Calculated properties

r2SCAN predicts that a dilute Y impurity in ZrGe in Cmcm has an E_sol(Y_Zr) of -1.57 eV, a solution energy of Y on the Zr site at saturation of 0.23 eV and a volume change per Y atom substituting for Zr of 7.3 Å³.